First-principles data

When rhombohedral Sb(0001) on a cubic InAs(111)A substrate is calculated with r2SCAN+rVV10, the minimum interfacial distance is 2.99 Å and the interface dipole barrier is -0.0742 eV.
When rhombohedral Ba₂BiSbO₆(011̄2) on a cubic BaSnO₃(100) substrate, fit 3 is calculated with r2SCAN+rVV10, the minimum interfacial distance is 1.99 Å.
We ran r2SCAN+rVV10 with HSE06 band edges on Pb(111) on PbF2(111) (fluorite structure) and found that its n-type SBH is 1.90 eV.
We ran r2SCAN+rVV10 with HSE06 band edges on rhombohedral CuFeO₂(011̄2) with a body-centered tetragonal In(101) overlayer (remark: this method failed a lab check: a barrier's change between two metals on one substrate) and found that its n-type SBH is 0.704 eV and its p-type SBH is 1.01 eV.